Computed values

crystal & space group & case & functional & remark & result \\
\hline
orthorhombic NbIrS$_{4}$(001) slab & Pmn2$_{1}$ & S termination above S, S, S and Nb$_{2}$Ir$_{2}$, from the bulk band edges & r2SCAN+rVV10 & - & ionization energy 6.08 eV \\
HgIn2Te2 & P21/m & (001) surface, ending in Te over In & r2SCAN+rVV10 & - & Δz of surface Te (positive away from the slab center) 0.07 Å \\
rocksalt germanium(II) telluride(311) slab & - & a half layer of Te termination above Ge & r2SCAN+rVV10 & - & mean of the two principal surface stresses (tension positive) 0.1 N/m \\
HgCd3Te4 & I-42m & Li on Cd's site, site 2b at 0 0 0.5, in the growth that favours it most & r2SCAN+rVV10 with HSE06 band edges & - & formation energy with the Fermi level at midgap 0.25 eV \\
LaPd2In & P63/mmc & (10-10) surface, ending in half a plane of In over LaPd2 & r²SCAN & - & E$_{vac}$ − E$_{F}$ 3.63 eV \\
Pu(IO3)4 & P42/n & (110) surface, ending in O over I2O2, from the bulk band edges & r2SCAN+rVV10 & - & ionization energy 7.68 eV \\
cubic ordered Ga$_{0.875}$Al$_{0.125}$P & F$\bar{4}$3m & P vacancy defect (VP), atomic position 16e: 0.88, 0.88, 0.88 & r2SCAN with HSE06 band edges & further charges may be stable & number of singly occupied orbitals in the +3 charge state 0.00; number of singly occupied orbitals in the +1 charge state 0.00; number of singly occupied orbitals in the 0 charge state 1; number of singly occupied orbitals in the -1 charge state 0.00; number of singly occupied orbitals in the -3 charge state 0.00 \\
Mg2NF & I41/amd & O on N's site, in the growth that favours it most & r2SCAN with HSE06 band edges & - & formation energy with the Fermi level at midgap 0.10 eV \\
orthorhombic SrSnS$_{3}$ & Pnma & Mn-for-Sn substitution (MnSn) & r2SCAN with HSE06 band edges & further charges may be stable & number of singly occupied orbitals in the 0 charge state 3; number of singly occupied orbitals in the -1 charge state 4 \\
Tl3PO4 & P63 & (11-20) surface, ending in Tl over Tl & r²SCAN & - & Δz of surface Tl (positive away from the slab center) -0.11 Å \\
tetragonal TlPrMo$_{2}$O$_{8}$(112) slab & P4/nnc & O termination above O and O, from the bulk band edges & r²SCAN & 4f levels left out & ionization energy 7.16 eV \\
cubic MgMo$_{2}$O$_{4}$(100) slab & Fd$\bar{3}$m & a half layer of Mo$_{2}$O$_{4}$ termination above Mg & r2SCAN+U & - & sphere-integrated magnetic moment of the topmost molybdenum atoms 0.66 μ_B \\
anatase titanium(IV) oxide & - & interstitial La diffusion, +3 charge state & HSE & - & (0 0 1) in-plane migration barrier 1.71 eV \\
orthorhombic LaScO3 & Pnma & Sc on La's site & HSE & - & (0/2+) thermodynamic transition level above the valence band edge 0.63 eV; (0/2+) thermodynamic transition level below the conduction band edge 5.21 eV; acceptor ionization energy (-/0) 5.41 eV; (-/0) thermodynamic transition level below the conduction band edge 0.43 eV \\
tetragonal Sc$_{2}$CuIn$_{8}$ & P4/mmm & interstitial In diffusion, path: the easiest that leads in all three directions & r2SCAN on a learned potential's paths & - & migration energy for three-dimensional diffusion 1.39 eV \\
cubic ordered In$_{1.5}$Ga$_{0.5}$O$_{3}$(332) slab & Ia$\bar{3}$ & 2 O (out of In$_{4}$O$_{8}$) termination above O, a half layer of In$_{2}$O$_{2}$, 2 Ga, In$_{2}$O (out of In$_{2}$O$_{2}$) and O, from the bulk band edges & r²SCAN & - & ionization energy 6.65 eV \\
olivine dimagnesium silicate & - & Vac$_{Mg}$ migration, ion charge: 2, path: the easiest & HSE06 on a learned potential's paths & - & diffusion energy barrier 0.78 eV \\
hexagonal CaP (calcium monophosphide) & P$\bar{6}$2m & interstitial H atom (H$_{i}$) & r2SCAN with HSE06 band edges & further charges may be stable & (-/+) thermodynamic transition level above the valence band edge 0.10 eV; (-/+) thermodynamic transition level below the conduction band edge 0.90 eV \\
YPtGe & Pnma & (001) surface, ending in PtGe over Y & r²SCAN & - & E$_{vac}$ − E$_{F}$ 4.49 eV \\
tetragonal Mg$_{2}$HgCdS$_{4}$ & I$\bar{4}$2m & electron trapped by its own lattice distortion & r²SCAN & no self-trapped carrier was found & polaron stabilization energy 0.00 eV \\
tetragonal ordered Ge$_{0.5}$Si$_{0.5}$S$_{2}$ & I$\bar{4}$ & Al-for-Ge substitution (AlGe) & r2SCAN with HSE06 band edges & further charges may be stable & ZPL position for electron capture by a center of charge 0 2.74 eV; reorganisation energy λ for electron capture by a centre of charge 0 0.56 eV; average phonon energy for electron capture in charge state 0 40 meV; lower-bound estimate of the Huang–Rhys parameter S for electron trapping in charge state 0 14.0; classical activation energy for non-radiative electron capture by a centre of charge 0 2.12 eV; photoluminescence peak energy for radiative recombination of a conduction-band electron with the defect in charge state 0 2.18 eV \\
thortveitite-type YPS(111) slab & - & O termination above YO, from the bulk band edges & HSE & - & ionization energy 7.40 eV \\
monoclinic Cr(BF$_{4}$)$_{2}$(11$\bar{1}$) slab & C2/c & F termination above B, from the bulk band edges & r2SCAN+U & - & ionization energy 7.28 eV \\
NbCoRuPt & Pmmm & - & r²SCAN & - & minimum Co–Pt interatomic distance 2.68 Å; minimum Nb–Ru interatomic distance 2.68 Å \\